compound; symmetry; case; theory; result
Co4Ni5Pt4Rh; Pm, #6; -; SevenNet-l3i5 (machine-learned potential); "shear modulus (Hill average) 67.69 GPa; Young's modulus (Hill average) 183.5 GPa; highest zone-centre vibration of the computed cell 327.9 cm⁻¹; energy of mixing from Co2Pt2Ni3 and Co2Pt2Rh3 in the R3m structure 1.445 meV/atom; Poisson's ratio (Hill average) 0.355; longitudinal speed of sound in a polycrystal 4.800 km/s"
AgAlSTe; I212121, #24; -; HSE06 hybrid DFT; "density 4.732 g/cm³; mean distance to the nearest neighbour 2.458 Å; lattice constant a 5.937 Å; lattice constant b 6.288 Å; mean distance from Al to its 4 nearest neighbours 2.438 Å"
AsBa4ClSe2; P2/m, #10; substitutional sulfur on the arsenic site (SAs), substituted fraction x = 1/4; HSE06 hybrid DFT; "theoretical widest gap near the Fermi level 1.025 eV; theoretical gap between filled and empty levels 0.000 eV"
YTi2Rh2; I4/mmm; -; GAM; density of states within about 0.4 eV of the Fermi level 0.966 states/eV per atom